{"compound": "Ag4HgGe2S7", "space_group": "Cc", "experiment": "density = 5.321 g/cm³ (monoclinic, calculated from X-ray cell)", "method": "r²SCAN", "ρ [g/cm^3]": 5.24, "E_hull (compound itself excluded from the hull) [meV per atom]": 3, "E_coh per atom [eV atom⁻¹]": 3.17}
{"compound": "Fe3Co4Si", "space_group": "No. 119", "method": "r²SCAN", "heat of formation [eV atom⁻¹]": -0.16}
{"compound": "Pd5Ge", "space_group": "C2/m", "method": "r²SCAN", "ρ [g/cm^3]": 11.20, "E_hull (compound itself excluded from the hull) [meV per atom]": -14, "E_coh per atom [eV atom⁻¹]": 4.37, "density of states at the Fermi level [per eV per atom]": 0.48}
{"compound": "MgZr6Sn", "space_group": "P-6m2", "system": "(0001) surface", "method": "r²SCAN", "ΔE_F* (r2SCAN) [eV]": -3.263}